elpasolite Cs2F6NaY (Fm-3m), electron transport
functional: r2SCAN+SOC
Seebeck coefficient at 900 K (doping 1e+18 per cm³): -537 μV/K
Seebeck coefficient at 900 K (doping 1e+19 per cm³): -341 μV/K
Seebeck coefficient at 900 K (doping 1e+20 per cm³): -158 μV/K

Ba4Bi3NaO12 (Im-3m), electron transport
functional: r2SCAN+SOC
Seebeck coefficient at 900 K (doping 1e+18 per cm³): -493 μV/K
Seebeck coefficient at 900 K (doping 1e+19 per cm³): -303 μV/K
Seebeck coefficient at 900 K (doping 1e+20 per cm³): -131 μV/K

BeCd3O4 (Pmn2_1), electron transport
functional: HSE06+SOC
Seebeck coefficient at 900 K (doping 1e+18 per cm³): -464 μV/K
Seebeck coefficient at 900 K (doping 1e+19 per cm³): -270 μV/K
Seebeck coefficient at 900 K (doping 1e+20 per cm³): -107 μV/K

Ba2GaLiS4 (P2_1/m), electron transport
functional: r2SCAN+SOC
Seebeck coefficient at 900 K (doping 1e+18 per cm³): -553 μV/K
Seebeck coefficient at 900 K (doping 1e+19 per cm³): -357 μV/K
Seebeck coefficient at 900 K (doping 1e+20 per cm³): -173 μV/K